First-principles data

* Y6C2N (010) surface in C2/m, 5.3 Å film: DFT (PBEsol) surface energy per unit area 1.51 J m-2
* Cd3Hg2STe4 (11-20) surface in R3m, 4.5 Å film: r2SCAN meta-GGA surface energy per unit area 0.18 J m-2
* Co3Zn (110) surface in P4/mmm, 5.3 Å film: r2SCAN meta-GGA surface energy per unit area 2.08 J m-2
* EuRhSi3 (100) surface in I4mm, 4.2 Å film: r2SCAN meta-GGA (remark: doubtful: it includes the strain energy of another functional's geometry) surface energy per unit area 1.24 J m-2
* Y2InN (001) surface in Cmcm, 9.6 Å film: PET-OMat-S (machine-learned potential) surface energy per unit area 0.84 J m-2
* cadmium diarsenide (CdAs2) in Pna21, (100) slab, 10.3 Å film: r2SCAN meta-GGA surface energy per unit area 0.35 J m-2
* CaMgP (100) surface in I4/mmm, 10.2 Å film: MACE-MPA-0 (machine-learned potential) surface energy per unit area 0.82 J m-2
* CoPt2Ni (100) surface in I4/mmm, 9.4 Å film: DFT (PBEsol) surface energy per unit area 2.51 J m-2
* Bi5Se8 (001) surface in F-43m, 11.9 Å film: DFT-LDA surface energy per unit area 0.22 J m-2
* MgHf2Ni2 (100) surface in P4/mbm, 14.4 Å film: MACE-MPA-0 (machine-learned potential) surface energy per unit area 1.65 J m-2
* Cd4S3Te (11-20) surface in R3m, 6.3 Å film: BLYP+D3 (remark: doubtful: it includes the strain energy of another functional's geometry) surface energy per unit area 0.61 J m-2
* SrZnSb2 in I4/mmm, (100) surface, 8.7 Å film: HISS (remark: doubtful: it includes the strain energy of another functional's geometry) surface energy per unit area 0.49 J m-2
* Sr3Ga4 (010) surface in Immm, 11.8 Å film: GAM (remark: doubtful: it includes the strain energy of another functional's geometry) surface energy per unit area 0.67 J m-2
* BaTeSe2 (001) surface in C2/c, 10.8 Å film: HSE12 (remark: doubtful: it includes the strain energy of another functional's geometry) surface energy per unit area 0.14 J m-2
* ZrMnGe2 (101) surface in P4/nmm, 10.4 Å film: HISS (remark: doubtful: it includes the strain energy of another functional's geometry) surface energy per unit area 1.40 J m-2
* Nb5In2 (100) surface in C2/m, 14.9 Å film: GAM (remark: doubtful: it includes the strain energy of another functional's geometry) surface energy per unit area 2.42 J m-2
* L10 FeNi (110) surface in P4/mmm, 3.5 Å film: MEAM (force field) surface energy per unit area 2.06 J m-2
* MgRhZn (001) surface in I4/mmm, 20.4 Å film: r2SCAN meta-GGA surface energy per unit area 0.81 J m-2
* WMoRu6 (0001) surface in P-3m1, 8.6 Å film: HSE06 hybrid DFT (remark: doubtful: it includes the strain energy of another functional's geometry) surface energy per unit area 2.71 J m-2
* RuCo2Ag in P3m1, (11-20) surface, 7.9 Å film: DFT (PBEsol) surface energy per unit area 2.17 J m-2
* NbSn (001) surface in Cmcm, 11.1 Å film: DFT (PBEsol) surface energy per unit area 2.10 J m-2
* YZrP2 (10-10) surface in R-3m, 6.6 Å film: PET-OMat-S (machine-learned potential) surface energy per unit area 1.72 J m-2
* Ti3PdNi2 in P4/mmm, (101) surface, 10.8 Å film: HSEsol (remark: doubtful: it includes the strain energy of another functional's geometry) surface energy per unit area 2.02 J m-2
* uranium dibismuthide (UBi2) in P4/nmm, (100) slab, 4.4 Å film: DFT (PBEsol) (remark: not the ground state) surface energy per unit area 0.90 J m-2